vacant O site at the 180° domain wall lying in the (100) plane of the polar o-phase (Pca2₁) of Hf0.5Zr0.5O2, with the tetragonal pattern reversed and the polar layers in register, cations ordered in planes that alternate along c, charge +2, defect at (0.25, 0.75, 0.25) of the non-polar parent's cell, 3-fold O site, one defect per 51 Å² of wall
functional: LDA on r2SCAN+rVV10 geometries
remark: not checked against measurements; the wall slides freely from some places; the wall is held partway through a step, so it depends on the defects' spacing; uncorrected for its images' field, which can attract the wall
binding energy to the wall (positive if they attract): 0.982 eV

proton bound to O at the head-to-tail 90° domain wall on (101) in tetragonal PbTiO3, charge: +1, defect position (nonpolar parent cell): (0.5, 0, 0.5), domain-wall area per defect: 89 Å²
functional: PBEsol on r2SCAN+rVV10 geometries
remark: not checked against measurements; the periodic cell distorts the wall's potential step; uncorrected for its images' field, which can attract the wall
binding energy to the wall (positive if they attract): 0.109 eV
size of its energy difference between the two domains: 0.000 eV

AlN (wurtzite, V_Al + O_N pair at the 180° DW, wall plane (21-30)), IDB* domain wall, kink-to-kink distance 2½ cells, step carried by the kinks already present, charge -2, two-site defect at (0.333, 0.667, 0) and (-0.333, 0.333, 0) of the nonpolar parent unit cell, planar defect density of 1 per 82 Å² of wall
functional: r2SCAN on r2SCAN+rVV10 geometries
remark: not checked against measurements; uncorrected for its images' field, which can attract the wall
binding energy to the wall (positive if they attract): 0.556 eV
size of its energy difference between the two domains: 0.000 eV

Gd-on-Hf substitutional defect at a head-to-tail 90° domain wall parallel to (011) in polar o-phase (Pca21) HfO2, twinning by the b/c axis swap (a,c,b), defect in charge state -1 located at (0, 0, 0) in the cell of the nonpolar parent structure, one per 74 Å² of twin wall
functional: r2SCAN on r2SCAN+rVV10 geometries
remark: not checked against measurements; the periodic cell distorts the wall's potential step; the wall slides freely from some places; uncorrected for its images' field, which can attract the wall
binding energy to the wall (positive if they attract): 0.038 eV

Y_Hf–V_O complex at the head-to-tail 90° (011) domain wall in orthorhombic Pca21 Hf0.5Zr0.5O2, a twin that exchanges b and c, by the operation (a,c,b), cations ordered in planes that alternate along a, charge +1, defect at (0, 0, 0) and (0.25, -0.25, -0.25) of the non-polar parent's cell, 3-fold O site, one defect per 75 Å² of wall
functional: HSE06 on r2SCAN+rVV10 geometries
remark: not checked against measurements; the periodic cell distorts the wall's potential step; the wall slides freely from some places; uncorrected for its images' field, which can attract the wall
binding energy to the wall (positive if they attract): 0.582 eV

substitutional Be on the Al site at the 180° domain wall lying in the (10-10) plane of wurtzite AlN, IDB*-type inversion domain wall (zigzag), defect in the -1 charge state, areal defect density 1/93 Å⁻²
functional: r2SCAN+rVV10
remark: not checked against measurements; uncorrected for its images' field, which can attract the wall
binding energy to the wall (positive if they attract): 0.159 eV
size of its energy difference between the two domains: 0.000 eV

Sc in place of Al paired with O in place of N at the 180° domain wall on (10-10) in wurtzite AlN, the zigzag inversion boundary IDB*, charge +1, defect at (0.333, 0.667, 0) and (-0.333, 0.333, 0) of the non-polar parent's cell, one defect per 93 Å² of wall
functional: HSE06 on r2SCAN+rVV10 geometries
remark: not checked against measurements; uncorrected for its images' field, which can attract the wall
binding energy to the wall (positive if they attract): 0.207 eV
size of its energy difference between the two domains: 0.000 eV

180° domain wall on (010) in ferroelectric orthorhombic Pca2_1 ZrO2 with Y substituted for Zr at the wall, DW type: tetragonal pattern conserved with no polar-layer offset, charge: -1, defect position in nonpolar parent cell: (0, 0, 0), DW area per defect: 54 Å²
functional: LDA on r2SCAN+rVV10 geometries
remark: not checked against measurements; uncorrected for its images' field, which can attract the wall
binding energy to the wall (positive if they attract): 0.207 eV
size of its energy difference between the two domains: 0.001 eV